Calculated properties

Crystal & Space group & Method & Computed minimum vertical gap between the valence and conduction bands [eV] & Computed SOC-corrected band gap [eV] \\
\hline
CaMg$_{2}$Ti$_{2}$O$_{7}$ & Imm2 & HSE06 hybrid DFT & 4.87 & 3.95 \\